DFT results

At the PBEsol+SOC + Landauer transport level, Ta at the Σ3 STGB (boundary plane (111), tilt axis [1-10]) in bcc W (substitutional solute on the W site, 1.44 atoms nm⁻²) (remark: the same calculation in r2SCAN missed its lab check on pure metals' clean boundaries; may not be converged) shows an increase in resistance-area product over the clean boundary of 0.010 fΩ m², a specific resistance of 1.45 fΩ m², an average electron reflection coefficient of 53.5 % and a Landauer conductance per unit cross-sectional area of 0.3679 ×10¹⁵ S/m². At the LAK + Landauer transport level, P at the Σ19 (331)[1-10] symmetric-tilt GB of fcc Cu (substitutional solute on the Cu site, 3.59 atoms nm⁻²) (remark: the same calculation in r2SCAN missed its lab check on pure metals' clean boundaries; may not be converged) shows an increase in resistance-area product over the clean boundary of 0.213 fΩ m², a specific resistance of 0.477 fΩ m², an average electron reflection coefficient of 35.5 % and a Landauer conductance per unit cross-sectional area of 0.7447 ×10¹⁵ S/m².